Simulation summary

## monoclinic CsGaS2 (space group No. 5)
r2SCAN+D3(BJ)-ATM results
orientationally averaged electronic relative permittivity εr,∞: 3.228
direction-averaged n(0): 1.796